Si2CN4 [Aea2], K incorporated on the C sublattice (K(C)) | r²SCAN (remark: this charge state isn't settled) | distance from the K atom to its nearest neighbour, N (charge -1): 2.52 Å | displacement of the K atom from the lattice site (charge -1): 2.42 Å | distance from the K atom to its nearest neighbour, N (charge -2): 2.57 Å | displacement of the K atom from the lattice site (charge -2): 1.56 Å